formula  system  theory  remark  change in specific resistance relative to the clean grain boundary [fΩ m²]  ASR (area-specific resistance) [fΩ m²]  average electron reflection coefficient [%]  area-normalised Landauer conductance, G/A [×10¹⁵ S/m²]
Σ5 (210) symmetric tilt grain boundary about the [001] axis in L12 Al3Sc, with Si substituting for Sc  with 2.68 solute atoms per square nanometre  r2SCAN + Landauer transport  this method missed its lab check on pure metals' clean boundaries; may not be converged  0.42  1.95  53.0  0.2711
Si at the Σ11 (113)[1-10] symmetric tilt grain boundary in fcc Al  substitutional at Al site, 1.08 solute atoms/nm²  LAK + Landauer transport  the same calculation in r2SCAN missed its lab check on pure metals' clean boundaries; may not be converged  0.002  0.363  33.8  0.9327
Si solute at the fcc Cu Σ3 (112)[1-10] STGB  substitutional at Cu site, 6.39 solute atoms/nm²  PBEsol + Landauer transport  the same calculation in r2SCAN missed its lab check on pure metals' clean boundaries; may not be converged  0.291  0.395  30.8  0.7809
S solute at the fcc Ir Σ3 (112)[1-10] STGB  substitutional at Ir site, 2.76 solute atoms/nm²  r2SCAN + Landauer transport  this method missed its lab check on pure metals' clean boundaries; may not be converged  0.119  0.694  58.1  0.8376